{"formula": "Cu2CeTlCl8", "sg": "Cmmm, no. 65", "xc": "r2SCAN+U", "Cu–Cl nearest-neighbor distance [Å]": 2.26, "Ce–Cl nearest-neighbor distance [Å]": 2.53, "Tl–Cl nearest-neighbor distance [Å]": 3.20}